Simulation summary

Formula, Space group, Method, Remark, Formation energy [eV per atom]
Ga2InBP4, "R3m, #160", optB88-vdW, doubtful: it includes the strain energy of another functional's geometry, -0.13